formula, theory, remark, segregation energy relative to the same defect in bulk NiSi2 (negative = favourable) [eV]
diffusion of the interstitial B along the Σ11 (113)[1-10] symmetric tilt grain boundary in fluorite NiSi2, DFT (PBEsol), not checked against measurements; some host atoms leave their sites in the lowest form, -3.16